- CuMn2Se4 (#227): r2SCAN meta-GGA elastic stiffness C11 94.1 GPa, elastic stiffness C12 60.5 GPa, elastic stiffness C44 31.8 GPa
- Co2S3 (R-3c): r2SCAN meta-GGA first-neighbor distance r(Co–S) 2.23 Å
- HfSSe (#156): r2SCAN+rVV10 shifted to the HSE06 gap calculated absorption edge offset above Eg 1.02 eV, optical absorption edge at 10 μm⁻¹ (direct transitions only) 2.55 eV, coefficient of direct absorption for 589 nm light 0.00 per μm, theoretical maximum power conversion efficiency of a 0.5 μm thick solar cell from direct absorption 6.8 %
- LaN3Ta (#14): r2SCAN shifted to the HSE06 gap index of refraction along b at a wavelength of 589 nm 3.26, refractive index at 589 nm nearly normal to the ab plane 3.55, principal refractive index at 589 nm (6° from a) 3.73
- FrLiSO3·2H2O (#8): r2SCAN shifted to the HSE06 gap optical absorption edge at 1 μm⁻¹ (direct transitions only) 6.06 eV, calculated absorption edge offset above Eg 0.52 eV, optical absorption edge at 10 μm⁻¹ (direct transitions only) 6.22 eV, coefficient of direct absorption for 589 nm light 0.00 per μm, theoretical maximum power conversion efficiency of a 0.5 μm thick solar cell from direct absorption 0.0 %
- La2N5NbTi (#36): HSE06 hybrid DFT calculated band gap 1.07 eV
- GeNiTm (#62): r2SCAN meta-GGA average Bader volume of Tm 14.8 Å^3, average Bader volume of Ni 15.8 Å^3, average Bader volume of Ge 20.0 Å^3
- CdNa4O6Te (#5): r2SCAN shifted to the HSE06 gap long-wavelength refractive index 1.76, high-frequency relative permittivity 3.10, real part of the complex refractive index at 589 nm 1.79, birefringence Δn at long wavelengths 0.035, double refraction for 589 nm light 0.038, Abbe's number 34
- rock-salt thorium monoselenide: r2SCAN+rVV10 real dielectric function ε1(633 nm) -9.7, imaginary permittivity ε″ at 633 nm 5.4
- FeN2Sr2 (#2): r2SCAN meta-GGA electron density-of-states effective mass 3.4 m_0, conduction band effective density of states Nc at 300 K 1.6e+20 per cm³, ΔE to next CB (same spin) 0.71 eV, energy of the opposite-spin conduction band minimum above the CBM 0.62 eV, effective mass of a hole (m*h) 3.9 m_0, mdh* 4.5 m_0
- Ir2La3 (#167): r2SCAN meta-GGA real dielectric function ε1(633 nm) 7.0, imaginary permittivity ε″ at 633 nm 12
- BaRhAuP (P4/nmm): r2SCAN meta-GGA barium 5p occupation number per atom 6.0, band center ε_5p − EF of occupied Ba states -14.03 eV, rhodium 4d occupation number per atom 8.3, band center ε_4d − EF of occupied Rh states -3.77 eV, gold 5d occupation number per atom 9.8, band center ε_5d − EF of occupied Au states -4.42 eV
- Li2O6SbTa (#146): r2SCAN shifted to the HSE06 gap optical absorption edge at 1 μm⁻¹ (direct transitions only) 5.34 eV, calculated absorption edge offset above Eg 0.43 eV, optical absorption edge at 10 μm⁻¹ (direct transitions only) 5.62 eV, coefficient of direct absorption for 589 nm light 0.00 per μm, theoretical maximum power conversion efficiency of a 0.5 μm thick solar cell from direct absorption 0.0 %
- Ca3Sc2NpN6 (C2/m): r2SCAN shifted to the HSE06 gap optical absorption edge at 1 μm⁻¹ (direct transitions only) 2.87 eV, calculated absorption edge offset above Eg 0.13 eV, optical absorption edge at 10 μm⁻¹ (direct transitions only) 3.33 eV, coefficient of direct absorption for 589 nm light 0.00 per μm, theoretical maximum power conversion efficiency of a 0.5 μm thick solar cell from direct absorption 5.5 %
- HgGaSBr (P3m1): r2SCAN+rVV10 first-neighbor distance r(Ga–Br) 2.27 Å, first-neighbor distance r(Ga–S) 2.33 Å, first-neighbor distance r(Hg–Br) 3.62 Å
- Ge2InY (#123): r2SCAN meta-GGA average Bader volume of Y 15.6 Å^3, average Bader volume of In 22.4 Å^3, average Bader volume of Ge 23.8 Å^3
- As2CoLaRh (#129): r2SCAN meta-GGA average net Bader charge per La atom 1.56 e, average net Bader charge per Co atom -0.13 e, average net Bader charge per Rh atom -0.38 e, average net Bader charge per As atom -0.52 e
- SSb2Y3 (#71): r2SCAN+rVV10 band center ε_3p − EF of occupied S states -5.03 eV
- Ba2GeSi (#38): r2SCAN meta-GGA Fermi-level density of states 0.24 per eV per atom
- Ti2RhIr (Cmmm): r2SCAN meta-GGA optical reflectivity R at 450 nm 52 %, optical reflectivity R at 550 nm 52 %, optical reflectivity R at 633 nm 55 %, optical reflectivity R at 650 nm 56 %
- Ga9SnY2 (#123): r2SCAN meta-GGA Y 4d partial density of states at the Fermi level per eV per Y atom 0.53, Ga 4s partial density of states at the Fermi level per eV per Ga atom 0.11, Ga 4p partial density of states at the Fermi level per eV per Ga atom 0.29, Sn 5s partial density of states at the Fermi level per eV per Sn atom 0.086, Sn 5p partial density of states at the Fermi level per eV per Sn atom 0.32
- BaCdLaO6Ta (#8): r2SCAN meta-GGA me*[010] 0.87 m_0, me* (16° from [100]) 2.9 m_0, me* (16° from c*) 7.2 m_0
- attakolite (Al4CaH5MnO20P3Si): r2SCAN+U shifted to the HSE06 gap index of refraction along b at a wavelength of 589 nm 1.65, principal refractive index at 589 nm (30° from a) 1.66, n (λ = 589 nm, E at 54° to c) 1.67
- Al3La4Si (#25): r2SCAN meta-GGA average Bader volume of La 27.5 Å^3, average Bader volume of Al 28.7 Å^3, average Bader volume of Si 34.3 Å^3